{"formula": "HCN on N/Ti-terminated TiN(100)", "xc": "rev-vdW-DF2", "shortest bond from adsorbate C to surface Ti [Å]": 2.17, "shortest bond from adsorbate N to surface Ti [Å]": 2.07, "C-H bond length within the adsorbate [Å]": 1.10, "C-N bond length within the adsorbate [Å]": 1.25}
{"formula": "CO on the Si/Ti-terminated C54 TiSi2(131) surface (a < b < c setting)", "xc": "rev-vdW-DF2", "shortest bond from adsorbate C to surface Ti [Å]": 1.98, "shortest bond from adsorbate C to surface Si [Å]": 2.25, "shortest bond from adsorbate O to surface Ti [Å]": 2.03, "C-O bond length within the adsorbate [Å]": 1.26}
{"formula": "CH3CHCH adsorbed on Al-terminated γ-TiAl(110)", "xc": "rev-vdW-DF2", "shortest bond from adsorbate C to surface Ti [Å]": 2.18, "shortest bond from adsorbate C to surface Al [Å]": 2.10, "shortest bond from adsorbate H to surface Ti [Å]": 1.89, "longest C-H bond length within the adsorbate [Å]": 1.16, "longest C-C bond length within the adsorbate [Å]": 1.52}